Computed values

Task: estimate the HSE06 result for a Fe atom occupying a Ga lattice site neighboring a B atom occupying a Ga lattice site in GaN (charge -1, spin 2, about C1 symmetry, nucleus: Ga with 4 N at 1.91 to 2.00 Å, 3.09 Å from the atom with the most spin).
Answer: ⁶⁹Ga nuclear quadrupole coupling eQV_zz/h -16.6 MHz, η_Q 0.46, Voronoi spin population of the atom 0.004 electrons, s contribution to the site's PAW-sphere spin magnetisation 0.001 electrons, PAW-sphere p spin population of the atom 0.002 electrons and d-orbital spin population in the atom's PAW sphere 0.002 electrons